DFT results

crystal & symmetry & theory & result \\
\hline
CoMnMo & Imma & DFT (r2SCAN) & abs(C$_{Q}$) for Mn 16.3 MHz; highest nuclear quadrupole resonance frequency of manganese 4.76 MHz; principal EFG component V$_{zz}$ at the Co site 2.06 ×10²¹ V/m²; asymmetry parameter of the electric field gradient at Co 0.18; abs(C$_{Q}$) for Co 20.9 MHz; highest nuclear quadrupole resonance frequency of cobalt 4.47 MHz \\
LiAgSO4 & I-4 & r²SCAN+SOC & hole-band spin splitting 27 meV; valence-band linear Rashba/Dresselhaus spin-splitting coefficient 0.09 eV Å; conduction-band spin splitting 0.00 meV \\